Simulation summary

ion-pair production in the gas phase (e + GeClBr2 → GeClBr⁺ + Br⁻ + e) by B2GP-PLYP-D3(BJ)//ωB97X-D3(BJ) (remark: not checked against measurements) -> thermochemical threshold energy at 0 K 8.03 eV
transfer of one O atom from adsorbed CH3C(O)2CHC(CH3)O to the Ru(10-11) surface to leave adsorbed acetylacetonate, acac: acetylacetonate by RPBE//rev-vdW-DF2 -> activation barrier from the adsorbed reactant 0.18 eV
non-crystalline HfO2 with 6.7 surface OH groups per square nanometer, reaction O-H* + HfCl4 → O-HfCl3* + HCl at a full inhibitor layer of iodoethane (bound by EtI → C2H5* + I*; 1.7 per nm²), 1.19 nm² cell, gas at 10 Pa by transition-state theory on r2SCAN+rVV10 (remark: not checked against measurements; one patch of a glass that a learned potential made; with estimated vibrations) -> Arrhenius activation energy of the reaction from the adsorbed state (250 °C) 1.19 eV, log10 of the prefactor of the reaction from the adsorbed state in s⁻¹ (250 °C) 13.1, log10 of the rate constant of the reaction from the adsorbed state in s⁻¹ (250 °C) 1.6, log10 of the reverse rate constant in s⁻¹ (250 °C) 9.7, log10 of the reaction probability per collision (250 °C) -0.3
non-crystalline SiO2 with 4.1 surface OH groups per square nanometer, tris(dimethylamino)silane adsorbed on a full inhibitor layer of (dimethylamino)trimethylsilane (bound by SiMe3(NMe2) + H* → SiC3H9* + C2H7N; 2.8 per nm²), 1.45 nm² cell by transition-state theory on HSE06-D3(BJ)//r2SCAN+rVV10 (remark: not checked against measurements; one patch of a glass that a learned potential made; the slab has a lower form; with estimated vibrations) -> log10 of the rate constant of molecular desorption in s⁻¹ (150 °C) 11.7, log10 of the rate constant of molecular desorption in s⁻¹ (250 °C) 13.0
zincblende silicon carbide, aluminum on the silicon site (Al_Si), charge -1, no free-carrier scattering, 1e20 defects/cm³ by r2SCAN + T-matrix and Boltzmann transport (remark: this method missed its lab check on dopants that give free carriers; the defect's scattering is probably a little low) -> mean phonon-defect scattering rate from the force-constant change alone (2 THz) 0.011 ns⁻¹, mean phonon-defect scattering rate from the force-constant change alone (3 THz) 0.053 ns⁻¹, mean phonon-defect scattering rate from the force-constant change alone (4 THz) 0.19 ns⁻¹, mean phonon-defect scattering rate from the force-constant change alone (6 THz) 1.8 ns⁻¹, mean phonon-defect scattering rate from the force-constant change alone (8 THz) 16 ns⁻¹, mean phonon-defect scattering rate from the force-constant change alone (12 THz) 22 ns⁻¹
a-GaZnO (Ga:Zn = 2:1), Ga atom (with a share of the trapped electrons; neighbours O at 1.86, 1.91, 2.05 and 2.08 Å; nearest metal Zn at 2.35 Å; 1.82 Å from the defect) at an O vacancy (charge 0; the missing O was bonded to 1 Ga and 2 Zn; nearest metals Zn at 1.3 Å, Ga at 1.8 Å, Zn at 2.8 Å, Ga at 3.0 Å and Zn at 3.1 Å) by HSE06 on r2SCAN geometries (remark: such values missed their lab check; a learned potential made the glass; includes a lasting rearrangement of the glass; the sign means little, as η is near 1) -> quadrupole coupling C_Q of ⁷¹Ga -16.2 MHz, field-gradient asymmetry η 0.92
amorphous InGaZnO4 generated with a cooling rate of 270 K/ps, O atom (bonded to 3 In and 1 Zn; 3.68 Å from the defect) at interstitial H (charge -1; as a hydroxyl; nearest metals Ga at 2.2 Å, In at 2.6 Å, In at 2.6 Å, Zn at 2.9 Å and In at 3.4 Å) by HSE06 on r2SCAN geometries (remark: such values missed their lab check; a learned potential made the glass; it may ionize in a larger cell; metals trap two of the electrons, and in HSE06 such forms are almost never as stable as charge +1; the sign means little, as η is near 1) -> quadrupole coupling C_Q of ¹⁷O -2.41 MHz
reaction Cu(hfac)(vtms)* → Cu(CF3C(O)CC(CF3)O)(vtms)* + H* on Al-terminated θ-CuAl2(001) precovered with 5.5 CH3 per nm², 1.83 nm² cell, hfac: hexafluoroacetylacetonate, vtms: vinyltrimethylsilane, SiC5H12 by r2SCAN+rVV10//rev-vdW-DF2 (remark: the same calculation in rev-vdW-DF2 missed its lab check on clean surfaces' barriers; the surface itself rearranges; the layer rearranges into a higher form than its reference, and a lower one may exist) -> energy of the transition state relative to the gas-phase reactant -0.57 eV, energy of the transition state less that on the clean surface, both relative to the gas 1.28 eV
clean β-Si3N4(0001) slab, band of the umbrella of CH3 bonded to N (4 modes per cell) at the reacting site after the step Hf(NEtMe)4 → Hf(NEtMe)3* + NEtMe*, 1.5 nm² cell by rev-vdW-DF2 (remark: not checked against measurements; the product may have lower forms) -> infrared intensity (per cell, field normal to the surface) 4.0 km/mol
Si(100)-(2×1) with H-Si-Si-H surface dimers, reaction Si-H* + SiMe3Cl → Si-SiMe3* + HCl (ligand exchange on a hydrogen-ended surface), 1.18 nm² cell by transition-state theory on HSE06-D3(BJ)//r2SCAN+rVV10 (remark: not checked against measurements) -> log10 of the rate constant of crossing the barrier in s⁻¹ (from the adsorbed state, 300 °C) -3.4, log10 of the rate constant of crossing the barrier in s⁻¹ (from the adsorbed state, 400 °C) -1.1
the gas-phase dissociative electron attachment e⁻ + HfI(NMe2)2 → HfI(NMe2) + NMe2⁻ by r2SCAN-D4//ωB97X-D3(BJ) (remark: not checked against measurements) -> thermochemical threshold energy at 0 K 3.62 eV
gaseous Si(OH)⁻, triplet, anion of: hydroxosilicon by r2SCAN-D4//ωB97X-D3(BJ) (remark: the singlet is spin-contaminated, so the true gap is probably about twice this) -> electronic energy of the singlet relative to the triplet 0.15 eV
NdGaO3 (ilmenite type), stress-free by r2SCAN+rVV10 (remark: not checked against measurements; the ilmenite-type cell's phonons weren't tested) -> energy relative to the perovskite phase 1104.3 meV per formula unit
InMe3 adsorbed on hydroxylated hexagonal La2O3(0001), with 10.0 OH per nm², coverage 0.83 per nm², intact by rev-vdW-DF2//r2SCAN+rVV10 (remark: not checked against measurements; one of several forms of this termination; the surface is metastable, as it has a lower form; a bond of the surface opens) -> adsorption energy (negative if bound) -1.31 eV
gas-phase reaction Al(N(CH3)2)2(CH3) → Al(N(CH3)2)2 + CH3 by PBE0-D3(BJ) (remark: not checked against measurements) -> reaction enthalpy at 298 K 339.5 kJ/mol, reaction entropy at 298 K and 1 bar 149 J/(mol K)
amorphous InGaZnO4 capped with amorphous Al2O3, Ga atom (bonded to 4 O at 1.83 to 1.89 Å; 2.6 Å from the defect's centre; 0.8 Å into the amorphous InGaZnO4 from the interface) at an O vacancy with added 2 H (charge +4; 1.8 Å into the amorphous InGaZnO4 from the interface) in a stack by HSE06 ΔSCF (remark: atoms' shifts narrowly missed their lab check; one small model of the interface; includes a wider rearrangement of the stack; atoms move off their sites; the passivant doesn't stay bonded at the defect; the defect has rebonded away from its first site) -> core-level Ga 2p binding-energy shift (relative to the same atom without the defect) 1.27 eV